Simulation summary

At the ωB97X-D3(BJ) level, gaseous AlCl3(PMe3)⁺ (doublet, cation of: trichloro(trimethylphosphine)aluminium) shows a center–ligand internuclear distance R(Al–Cl) of 2.072 angstrom, a R_Al–P of 2.788 angstrom, a bond angle ∠(Cl–Al–Cl) of 120 °, a smallest angle between Al–Cl and Al–P bonds at the same Al atom of 87 ° and a largest angle subtended at Al by Cl and P of 88 °.
At the ωB97X-D3(BJ) level, gaseous AlCl2Br⁻ (doublet, anion of: bromodichloroaluminium) shows a center–ligand internuclear distance R(Al–Cl) of 2.188 angstrom, a R_Al–Br of 2.362 angstrom, a Br–Al–Cl interatomic angle of 107 ° and a bond angle ∠(Cl–Al–Cl) of 108 °.
At the ωB97X-D3(BJ) level, the homogeneous gas reaction in which AlH(CH<sub>3</sub>)<sub>2</sub> and BCl<sub>3</sub> swap ligands to yield AlH(CH<sub>3</sub>)Cl and BCl<sub>2</sub>CH<sub>3</sub> shows an Al–Cl internuclear separation for the new bond in the first-listed product of 2.10 angstrom, a Mayer's bond order for the new aluminum-chlorine bond in the first-listed product of 1.16, a Hirshfeld charge of Al in the first product of 0.55 e, a new B–C bond length in the second product of 1.56 angstrom, a second-product Mayer bond order for the newly created B–C bond of 1.21 and a Hirshfeld (stockholder) charge on the second product's B atom of 0.18 e.
At the PBE0-D3(BJ) level, gaseous AlCl2(NC4H8) (NC4H8: pyrrolidino) shows a coordination bond length Al-Cl, central atom to ligand of 2.084 angstrom, a coordination bond length Al-N, central atom to ligand of 1.746 angstrom, an intrinsic atomic orbital partial charge on the central aluminum of 1.08 e and a QTAIM atomic charge q(Al) at the central atom of 2.41 e.
At the ωB97X-D3(BJ) level, gaseous AlCl2(NSi2H6)⁺ (doublet, cation of: dichloro(disilylamido)aluminium) shows a center–ligand internuclear distance R(Al–Cl) of 2.037 angstrom, a R_Al–N of 1.883 angstrom, a bond angle ∠(Cl–Al–Cl) of 135 ° and a Cl–Al–N interatomic angle of 112 °.
At the PBE0-D3(BJ) level, gaseous AlCl2(NHEt) shows a coordination bond length Al-Cl, central atom to ligand of 2.083 angstrom, a coordination bond length Al-N, central atom to ligand of 1.747 angstrom, an intrinsic atomic orbital partial charge on the central aluminum of 1.10 e and a QTAIM atomic charge q(Al) at the central atom of 2.41 e.
At the ωB97X-D3(BJ) level, the Al(CH<sub>3</sub>)<sub>2</sub>Cl···SiH<sub>2</sub> reactant complex on the gas-phase insertion pathway to Al(SiH<sub>2</sub>Cl)(CH<sub>3</sub>)<sub>2</sub> (2S+1 = 1) shows an aluminum–chlorine distance for the bond that the reaction cleaves of 2.11 angstrom, a Mayer bond order of the Al–Cl bond broken in the reaction of 1.17, an Al-Si internuclear distance for the bond formed in going from reactants to products of 2.51 angstrom, a Mayer bond order (MBO) of the Al–Si bond created during the reaction of 0.47, a Si-Cl internuclear distance for the bond formed in going from reactants to products of 3.92 angstrom and a Mayer bond order (MBO) of the Si–Cl bond created during the reaction of 0.00.
According to PBE0-D3(BJ), gaseous AlCl2(OPh) has a coordination bond length Al-Cl, central atom to ligand of 2.067 angstrom, a coordination bond length Al-O, central atom to ligand of 1.668 angstrom, an intrinsic atomic orbital partial charge on the central aluminum of 1.21 e and a QTAIM atomic charge q(Al) at the central atom of 2.45 e.